DFT results

crystal	space group	method	result
Sr2GaSbO6	I4/m	r2SCAN+U	volume 12.2 Å³ per atom
CsLuCdTe3	Cmcm, no. 63	r²SCAN	lattice thermal conductivity in its best direction at 300 K by the Boltzmann equation in r2SCAN 1.34 W/(m K)
Sr2GaGeP	P2_1/m, no. 11	r2SCAN's bands fitted to HSE06's (with spin-orbit coupling)	band gap of the bands used, in HSE06 with spin-orbit coupling 0.43 eV
TiVB3	Cmcm, no. 63	r²SCAN	density 5.02 g/cm³; energy above competing phases 21 meV/atom; cohesive energy 6.60 eV/atom; states at Fermi level 0.15 per eV per atom
K6PbSe4	P6_3mc, no. 186	r²SCAN	calculated band gap 2.14 eV
D03 Ta3W	-	r²SCAN	width of the hyperbolic range of photon energy 0.00 eV; chroma C* 1; lightness L* 73; redness a* 0.00; yellowness b* -1; least plasma energy over polarisations 8.36 eV
Mg16TiAl12	I-43m, no. 217	r²SCAN	formation energy -0.03 eV per atom
ZrRu3B	Pm-3m, no. 221	a learned potential, harmonic, on a structure that the potential relaxed and DFT didn't	lowest optical phonon at Γ (negative if imaginary) by a learned potential 155 cm⁻¹; highest phonon at Γ without the LO shift by a learned potential 654 cm⁻¹; lowest phonon among the waves that double the cell (negative if imaginary) by a learned potential 109 cm⁻¹; most imaginary phonon (negative, or 0 if there is none) by a learned potential 0 cm⁻¹; top of the phonon spectrum by a learned potential 740 cm⁻¹; mean phonon frequency by a learned potential 277 cm⁻¹
brannerite-type MnV2O6	C2/m, no. 12	r2SCAN+U	shear modulus 46 GPa; Young's modulus 115 GPa
K4ZnBi2	R-3m, no. 166	r2SCAN+rVV10	bulk modulus 13 GPa
MoAl4	Cm	r²SCAN	shear modulus 81 GPa; Young's modulus 197 GPa
GeSi3O8	P3_221, no. 154	r²SCAN	free path beyond which half of the heat is carried at 300 K by the Boltzmann equation in r2SCAN 59.9 nm; mean lattice thermal conductivity with one isotope of each element at 300 K by the Boltzmann equation in r2SCAN 5.16 W/(m K); share of the heat-carrying phonons' scattering that is by four-phonon collisions at 300 K by the Boltzmann equation in r2SCAN 22.0 %